Simulation summary

With r2SCAN, we obtain for a Ga atom (neighbours O at 1.82, 1.84, 1.85 and 1.87 Å; nearest metal In at 3.11 Å; 2.11 Å from the defect) at an O vacancy (charge +2; the missing O was bonded to 4 Ga; nearest metals Ga at 2.1 Å, Ga at 2.3 Å, Ga at 2.4 Å, Ga at 2.7 Å and Ga at 3.1 Å) in a-In-Ga-O (cation ratio In:Ga = 1:5) (remark: such values missed their lab check; a learned potential made the glass; includes a lasting rearrangement of the glass) a gallium-71 quadrupolar coupling C_Q of 21.3 MHz and an electric field gradient asymmetry parameter of 0.70.

Calculations on a Ga atom (neighbours O at 1.87, 1.88, 1.89 and 2.09 Å; H at 1.63 Å; nearest metal Ga at 2.65 Å; 1.63 Å from the defect) at an O vacancy holding one H (charge -1; as H on metal; the missing O was bonded to 2 Ga and 2 Zn; nearest metals Zn at 1.6 Å, Ga at 1.8 Å, Ga at 2.1 Å, Zn at 2.2 Å and Ga at 3.2 Å) in amorphous Ga-Zn oxide (Ga:Zn = 5:1) with r2SCAN (remark: such values missed their lab check; a learned potential made the glass; metals trap two of the electrons) yield a gallium-71 quadrupolar coupling C_Q of -11.8 MHz and an electric field gradient asymmetry parameter of 0.57.